{"compound": "isolated Co adatom on F-covered Si(111) (F bound 1:1 to the top-layer Si atoms)", "method": "HSE06//r2SCAN+rVV10", "remark": "the same calculation in r2SCAN+rVV10 missed its lab check on barriers; the adatom is metastable, as it's lower once it enters or rearranges the surface; it may sink or react before it hops; it lies within the top layers, so is no ordinary adatom; the program warned about an electronic state; an idealized termination", "lowest-barrier direction's hop activation energy [eV]": 1.037}
{"compound": "isolated Cu adatom on Cu(110) biaxially compressed by 3%", "method": "RPBE", "remark": "not checked against measurements", "lowest-barrier direction's hop activation energy [eV]": 0.207, "hopping diffusion barrier E_hop along the next-easiest direction after the easiest [eV]": 0.933}
{"compound": "single copper adatom on iridium (111) subjected to 3% in-plane biaxial compression", "method": "r2SCAN+rVV10", "remark": "not checked against measurements", "lowest-barrier direction's hop activation energy [eV]": 0.151}
{"compound": "isolated W adatom on the bare ZrN(100) surface", "method": "r2SCAN+rVV10", "remark": "this method missed its lab check on barriers; the program warned about an electronic state", "lowest-barrier direction's hop activation energy [eV]": 1.711}